With RPBE ΔSCF on r2SCAN+rVV10 geometries, we obtain for a surface Ti atom (bonded to 7 Si, and to N of the adsorbate; 0.1 Å below the adsorbate-free surface's top heavy atom) beside intact adsorbed NH on bare C54-TiSi2(001) (coverage 0.64 per nm²) (remark: its lab check passed, but had no case like this; the thin slab distorts; the surface is metastable, as it has a lower form) a Ti 2p3/2 binding energy shift relative to the substrate peak of 0.36 eV. With r2SCAN-D4/SMD//B3LYP-D4 with no outer waters, we obtain for the aqueous conversion of [NbO(C10H13N2O8)(H2O)] (distorted pentagonal bipyramidal, singlet, ligand bound by 2 amine N and 3 carboxyl O, protonated at carboxyl O) to [Nb(C10H12N2O8)(OH)(H2O)] (square antiprismatic, singlet, ligand bound by 2 amine N and 4 carboxyl O) (balanced by liquid water; ligand, in any protonation state: ethylenediaminetetraacetate) (remark: not checked against measurements) a standard Gibbs energy difference (products − reactants) at 25 °C of -7.2 kJ mol⁻¹. Calculations on the reaction MoO₂I₂* + Si* → MoO₂I* + SiI* on Mo(321) precovered with 5.4 Si per nm² (supercell area of 1.11 nm²) with harmonic transition-state theory on RPBE//rev-vdW-DF2 (remark: it may split as it lands; may be too fast, as any rise to the separated fragments isn't counted) yield a base-10 logarithm of the per-site forward rate constant in s⁻¹ at 200 °C and unit coverages of 6.1, a base-10 logarithm of the per-site forward rate constant in s⁻¹ at 300 °C and unit coverages of 7.2 and a base-10 logarithm of the per-site forward rate constant in s⁻¹ at 400 °C and unit coverages of 8.0. With r2SCAN+rVV10 on rev-vdW-DF2 geometries, we obtain for an ordered monolayer of the alcohol C4H10O (R-OH → RO* + H*, R = butyl, H* on a surface anion) on bare RuO2(110) (5.1 molecules per nm², 2 per cell) (remark: this kind of calculation missed its lab check; r2SCAN+rVV10's magnetism here may be an artefact; such changes were mostly too negative; protons moved, so the layer isn't quite the equation's product; without spin, though the layer may be magnetic) an overlayer-induced change in work function ΔW of -1.29 eV. With GGA-PBEsol, we obtain for silver-doped tetragonal Hf₀.₅Zr₀.₅O₂ (space group P42/nmc) with Ag on 6.25% of its cation sites and compensating vacancies on 4.69% of its O sites (zero stress, one Hf₁₅Zr₁₅Ag₂O₆₁ special quasirandom structure (SQS)) (remark: the same calculation in r2SCAN+rVV10 missed its lab check; the tetragonal cell is distorted, and is tetragonal only on average) a direction-averaged clamped-strain static permittivity of 29.9, a minimum principal value of the static relative permittivity tensor at fixed strain of 27.2, an intermediate principal value of the clamped static dielectric tensor of 29.4 and a largest principal low-frequency dielectric constant, clamped (fixed strain) of 33.1. With GGA-PBEsol, we obtain for the band of the bend of OH bonded to Si (mixed with the Si-O stretch of OH bonded to Si; 2 modes per cell) at the reacting site after the step O-H* + SiH3(NiPr2) → O-SiH3* + HNiPr2 on (101)-oriented alpha-cristobalite SiO₂ with 4.9 Q3 Si-OH surface sites per nm² (1.6 nm² surface cell) (remark: not checked against measurements; another conformer than in r2SCAN+rVV10; the product may have lower forms; rough, from few k-points) an IR intensity per cell summed over both in-plane directions of 230 km/mol. With RPBE//r2SCAN+rVV10, we obtain for the ligand transfer F* + Hacac → acac* + HF, which hands acac to the added Al atom (originally bonded to 5 F) on α-AlF₃(011̄2) + 1 AlF₃ (1.92 nm² supercell) (remark: r2SCAN+rVV10 missed its lab check on barriers; a higher saddle may lie on the way; a lower path may exist; the barrier may be largely the molecule's release from another site; the saddle may be that of another motion) a transition-state energy relative to the separated reactants of 0.50 eV and a barrier for the reverse step, starting from the adsorbed products of 0.48 eV. With r2SCAN-D4/SMD//B3LYP-D4, we obtain for the Y–O scission reaction between H₃PO₄ and a water-solvated yttrium silicate cluster (Y(OH)₂(H₂O)-OSi(OH)₃) (3 extra explicit H2O, [etchant] = 1 M, incoming ligand coordinates to the metal first) (remark: this method missed its lab check; the change with temperature is unreliable; the metal has fewer neighbors than in many solids, so may react far more easily than its film; the metal may hold too few waters; ωB97M-V's barriers on metals are below measured ones; forms with a further bridge, which can be much lower, were left out) a log10 of the pseudo-first-order Eyring rate constant per bond in s⁻¹ at 80 °C and 1 mol/L etchant of 6.9 and a log10 of the pseudo-first-order Eyring rate constant per bond in s⁻¹ at 160 °C and 1 mol/L etchant of 8.0.